Compound; Space group; System; Method; Remark; Result
yttrium-doped Hf0.25Zr0.75O2 in the polar Pca2_1 phase, Y on 6.25% of cation sites with compensating V_O on 1.56% of O sites; -; cell and ions relaxed to zero stress, single Zr23Hf7Y2O63 SQS cell; r2SCAN+rVV10; -; "effective coordination number of oxygen 3.4; mean bond distance of O to its bonded neighbours 2.144 Å"
monoclinic (P21/c) HfO2 with Y on 9.38% of the cation sites and V on 9.38% of the cation sites; -; stress-free, one quasi-random Hf26Y3V3O64 cell; r2SCAN+rVV10; not checked against measurements; "short lattice constant of the pseudocubic cell 5.095 Å; intermediate axis length of the pseudocubic unit cell 5.147 Å; largest of the three pseudocubic cell lengths 5.327 Å"
rhenium cluster containing 3 atoms, supported on rhodium(111); -; lowest-energy structure found, unreacted with the surface; r2SCAN+rVV10; "this method missed its lab check; the slab's magnetism may be an artefact"; "E_b = [n E_adatom/slab − E_cluster/slab − (n − 1) E_slab]/n 0.90 eV; E_(N−1) + E_1 − E_N (adsorbed clusters and isolated adatom) 1.78 eV; E_form per atom (vs. bulk metal) 1.87 eV; average energy per atom needed to remove all atoms of the cluster from the surface to vacuum as free atoms 6.09 eV"
dissociation of adsorbed SiI3CH3 into SiI2CH3* and I* on Si-terminated Mo5Si3(110); -; -; harmonic transition-state theory on optB88-vdW//rev-vdW-DF2; "the same calculation in rev-vdW-DF2 missed its lab check on barriers; DFT didn't follow the whole path"; "log10 of the rate constant of the forward reaction in s⁻¹ at 200 °C 11.2; log10 of the rate constant of the forward reaction in s⁻¹ at 300 °C 11.5; log10 of the rate constant of the forward reaction in s⁻¹ at 400 °C 11.6; log10 of the reverse reaction rate per site in s⁻¹ at unit coverages and 300 °C -3.2; log10 of the reaction probability per gas-surface collision at 300 °C 0.0"
the reaction CH3CH2OH* → CH3CHOH* + H* on Ru(0001) precovered with 9.8 CO per nm²; -; 1.02 nm² cell; harmonic transition-state theory on RPBE//rev-vdW-DF2; "the barrier may be too high, as the path starts above the reactants' lowest state; any barrier to entering the layer is left out"; log10 of the probability of reaction per impinging gas molecule at 300 °C, provided the layer does not block it -21.4
MoC; P-6m2; Au migration by the vacancy mechanism, on Mo's site, paired with a vacancy of Mo; optB86b-vdW on r2SCAN geometries; the same calculation in r2SCAN missed its lab check; E_a for diffusion at constant c_v 2.56 eV
In-Ga-O in the amorphous phase (In:Ga at. ratio 1:2); -; "O atom (bonded to 2 In and 1 Ga; 3.69 Å from the defect) at an O vacancy holding one H (charge +1; as H on metal; the missing O was bonded to 2 In and 1 Ga; nearest metals Ga at 1.7 Å, In at 2.1 Å, In at 2.3 Å, Ga at 3.4 Å and Ga at 3.5 Å)"; LAK on r2SCAN geometries; "such values missed their lab check; a learned potential made the glass"; ¹⁷O quadrupolar coupling constant C_Q 5.22 MHz
hexagonal AlTi2C; #194; Sb at the Ti position; r²SCAN; not checked against measurements; Sb impurity formation energy, referenced to bulk Sb and bulk Ti 4.36 eV
the reaction Ti(CH3)2(Cp)* → Ti(CH3)2* + (Cp)* on Si-terminated TiSi(210) (axes b < c < a); -; -; r2SCAN+rVV10//rev-vdW-DF2; "the same calculation in rev-vdW-DF2 missed its lab check; DFT didn't follow the whole path"; E_a from the adsorbed reactant 1.36 eV
gas-phase oxidative addition MoCp(CO)(NO) + HBr → MoHCpBr(CO)(NO); -; -; ωB97X-D3(BJ); the path may end in a higher isomer of the product; "d(Br–H) of the broken bond in the product 3.98 Å; BO_Mayer(Br–H) of the broken bond in the product 0.00; Mo-Br distance in the product (new bond) 2.57 Å; BO_Mayer(Mo–Br) of the new bond in the product 0.92; Mo-H distance in the product (new bond) 1.68 Å; BO_Mayer(Mo–H) of the new bond in the product 0.77"
TiN(111)/o-Hf0.5Zr0.5O2/TiN(111) capacitor; -; "O atom (bonded to 2 Hf at 2.06 to 2.11 Å and 1 Zr at 2.07 Å; 2.4 Å from the defect's centre; 3.6 Å into the orthorhombic Hf0.5Zr0.5O2 from the electrode's outer plane that the polarization points away from) at F on O's site (1.4 Å outside the electrode's outer plane that the polarization points away from) in a stack"; r2SCAN ΔSCF; "atoms' shifts narrowly missed their lab check; one small model of the interface; atoms move off their sites; the stack's own moments are left out; the oxide's binding energies are probably too high"; O 1s CEBE (zero at E_F, scale calibrated to one measured line) 531.18 eV
In-Zn-O in the amorphous phase (In:Zn at. ratio 2:1); -; "O atom (bonded to 2 In and 2 Zn; 3.39 Å from the defect) at two interstitial H from a split H2 (charge 0; as one H on metal and a hydroxyl; the metals nearest to either H are Zn at 1.6 Å, Zn at 2.4 Å, In at 2.5 Å, Zn at 2.6 Å and In at 2.7 Å)"; HSE06 on r2SCAN geometries; "such values missed their lab check; a learned potential made the glass"; ¹⁷O quadrupolar coupling constant C_Q -1.79 MHz
tetragonal SiO2 (silica); #136; rutile type, tensile loading in the [001] direction, transverse and shear stresses relaxed; GGA-PBEsol; past the first instability in r2SCAN; "Cauchy stress at 17.5% tensile strain 58.1 GPa; Cauchy stress at 20% tensile strain 60.5 GPa; Cauchy stress at 22.5% tensile strain 62.1 GPa; Cauchy stress at 25% tensile strain 63.0 GPa; Cauchy stress at 27.5% tensile strain 62.8 GPa; Cauchy stress at 30% tensile strain 62.2 GPa"
reaction of adsorbed Al(C2H5)3 with adsorbed CuCl to form adsorbed Al(C2H5)3Cl and an adsorbed copper atom on Al/Cu-terminated η2-CuAl(001), with cell axes ordered b < c < a; -; -; RPBE//rev-vdW-DF2; only an estimate, as no saddle converged; reaction barrier referenced to the separately adsorbed reactants 0.92 eV
V_O near the interface of amorphous SiO2 deposited on monolayer MoS2; -; 7.5 Å from interface 1 in a-SiO2, coordinated by 2 Si; r2SCAN+rVV10; "one site in one model; includes a wider rearrangement of the stack; not converged with the cell's size; the same calculation in HSE06 missed its lab check"; defect effective U parameter centered on charge state +1 -2.68 eV
metathesis reaction Co(CH2CHCH2)(CO)3 + AlH(CH3)2 → CoH(CO)3 + Al(CH2CHCH2)(CH3)2 in the gas phase; -; -; CCSD(T)//ωB97X-D3(BJ); "not checked against measurements; a large T1 diagnostic"; ΔH_rxn at 298 K 89.1 kJ mol⁻¹
the reaction Al(C2H5)3Cl* + ZrCpCl2* → Zr(C2H5)CpCl2* + Al(C2H5)2Cl* on Al-terminated D023-ZrAl3(110); -; -; harmonic transition-state theory on RPBE//rev-vdW-DF2; further bonds break past the saddle; "log10 of the forward rate coefficient in s⁻¹ per surface site at 200 °C, for unit coverages of the reactants -9.0; log10 of the forward rate coefficient in s⁻¹ per surface site at 300 °C, for unit coverages of the reactants -5.5; log10 of the forward rate coefficient in s⁻¹ per surface site at 400 °C, for unit coverages of the reactants -3.0"
clean Al(110) surface after addition of 1.1 O/nm²; -; recoil ejection of O from the surface, outermost surface O, 3-fold coordinated to Al, one run after a 9.075 eV kick straight out along the normal, lateral cell area 0.90 nm², 0 K; r2SCAN molecular dynamics; -; "local moment μ_O (within atomic spheres, t = 64.16 fs) 1.27 Bohr magnetons; local moment μ_O (within atomic spheres, t = 82.97 fs) 1.31 Bohr magnetons"
baddeleyite-type hafnium oxide; -; Zr–O complex (Zr_Hf–O_i), charge state -1, total spin 1/2, approximate point group C1; PBEsol on HSE06 geometries; this charge is never the stable one; "combined contribution of all hafnium atoms to the net spin magnetisation -0.02 electrons; combined contribution of all oxygen atoms to the net spin magnetisation 1.02 electrons; combined contribution of all zirconium atoms to the net spin magnetisation 0.00 electrons"
near-interface O vacancy in HfO2/GaN(0001); -; interface 1, GaN (0001) (Ga face)/amorphous HfO2, d = 3.3 Å into the HfO2, site bonded to 4 Hf atoms; HISS; "one site in one model; one charge is only metastable; the defect moves or rebonds away from this site; a lower structure may be missing; the same calculation in HSE06 missed its lab check"; (+2/+1) charge transition level above the VBM of GaN 6.24 eV
beta-Ga2O3; C2/m; Br on O's site, charge +2, spin 1/2, on the O site with 3 Ga at a mean 1.91 Å, about C1 symmetry, nucleus: Ga with 5 O at 1.90 to 2.07 Å and 1 Br at 2.49 Å, 3.83 Å from the atom with the most spin; PBEsol on HSE06 geometries; this charge is never the stable one; "⁶⁹Ga nuclear quadrupole coupling eQV_zz/h -8.75 MHz; net spin within the atom's Voronoi cell 0.000 electrons"
InGaZnO4; P2/m; Mg on Zn's site next to a vacancy of Zn, with its cations ordered, net spin 1 μB at charge +1 and 0 μB at charge 0; DD-r2SCAN + one-dimensional multiphonon theory with HSE06 coupling; "one charge is never the lowest (negative U); other routes probably dominate; such values missed their lab check badly, and real capture can be far faster"; direct NMP electron capture cross section, 300 K, charge state +1 9.5e-16 cm²
C-type yttrium oxide; -; Y-site vacancy, 6-fold O-coordinated Y site, mean distance 2.28 Å, total magnetic moment 2 μB for q = +1 and 1 μB for q = 0; HSE; such energies were too low in their lab check; "E_em^vert (e⁻ capture, initial q = +1) 3.44 eV; vertical photoionization energy for electron emission from charge state 0 5.65 eV"
GaAs (gallium arsenide); -; Ir at the Ga position, charge state 0, 1×10²⁰ defects per cm³; r2SCAN + T-matrix and Boltzmann transport; "this method missed its lab check; rough, as its electronic state depends on the k-points; rough, as its distortion may be an artifact of one k-point"; "average phonon-defect scattering rate at 0.5 THz due to force-constant changes only 1.4 ns⁻¹; average phonon-defect scattering rate at 1 THz due to force-constant changes only 260 ns⁻¹; average phonon-defect scattering rate at 1.5 THz due to force-constant changes only 100 ns⁻¹; average phonon-defect scattering rate at 2 THz due to force-constant changes only 50 ns⁻¹; average phonon-defect scattering rate at 3 THz due to force-constant changes only 63 ns⁻¹; average phonon-defect scattering rate at 4 THz due to force-constant changes only 9.0 ns⁻¹"